magnesium lead sulfide (MgPb3S4) [C2/m], Sb atom occupying a Mg lattice site (Sb_Mg), 1 in 6 by r2SCAN → calculated largest Eg near the Fermi energy 0.244 eV, calculated energy of the lowest unoccupied state relative to the highest occupied state 0.000 eV
Nb2WSi4Ge2 [C2] by PBEsol → formation energy -0.46 eV atom⁻¹